Experiment gives unstrained Mo (bcc, Im-3m) a resistivity of 5.2 μΩ cm (273 K). When Mo in Im-3m (+3% uniaxial strain along [001], other dimensions held) is calculated with DFT-PBEsol, the resistivity at 300 K is 6 μΩ cm.

We ran rev-vdW-DF2 on Ba2ZnCu in P4/mmm (remark: doubtful) and found that its mean Fermi velocity is 3.616 10⁵ m/s.

When NiTa2S2O4 in Cm, #8 is calculated with r2SCAN+rVV10 (remark: doubtful: it includes the strain energy of another functional's geometry), the energy of mixing from NiTa2O6 and NiTa2S6 in the P42/mnm structure is 132.8 meV/atom.

When ordered CaGe2As1.5P0.5 in Pm, #6 is calculated with rVV10, the density is 4.441 g/cm³, the mean distance to the nearest neighbour is 2.677 Å, the lattice constant a is 6.901 Å, the lattice constant b is 3.989 Å, the lattice constant c is 8.812 Å and the β of the conventional cell is 105.1 °.